{"formula": "the reactant complex of the gas-phase ligand exchange W((CH3)3CN)2(N(CH3)2)2 + AlH3 → WH((CH3)3CN)2(N(CH3)2) + AlH2(N(CH3)2)", "case": "singlet", "xc": "ωB97X-D3(BJ)", "Al–N separation for the bond created by the reaction [angstrom]": 3.58, "Mayer bond order (MBO) of the Al–N bond created during the reaction": 0.00}
{"formula": "the product complex of the gas-phase ligand exchange Hf(N(CH3)2)4 + AlI3 → Hf(N(CH3)2)3I + Al(N(CH3)2)I2", "case": "singlet", "xc": "ωB97X-D3(BJ)", "Al–N separation for the bond created by the reaction [angstrom]": 1.89, "Mayer bond order (MBO) of the Al–N bond created during the reaction": 0.76}
{"formula": "TS1 structure for attack of HCl on Al(OH)2(H2O)-NH2 (a molecular model of AlN) leading to Al–N cleavage in water", "case": "3 further explicit waters, etchant at 1 mol/L, its parts already together, a path on which the metal first binds the new group; at this point: Al-Cl forms and H transfer", "xc": "B3LYP-D4/C-PCM", "length of the Al–N bond to the leaving group [angstrom]": 1.936, "imaginary frequency (absolute value) [cm⁻¹]": 574, "aluminum–chlorine separation along the forming bond [angstrom]": 3.171, "∠(incoming group···central atom–leaving group) [deg]": 75}
{"formula": "Al(N(CH3)2)3 + N2H4 → Al(N(CH3)2)2(NH2NH) + HN(CH3)2 (gas phase)", "xc": "ωB97X-D3(BJ)", "d(Al-N) for the reacting bond of reactant 1 [angstrom]": 1.78, "MBO of the reacting Al–N bond in reactant 1": 1.11, "first reactant's Hirshfeld charge on aluminum [e]": 0.58, "length of the hydrogen–nitrogen bond that reacts in the second reactant [angstrom]": 1.02, "H–N Mayer bond order in the second reactant (reacting bond)": 0.99}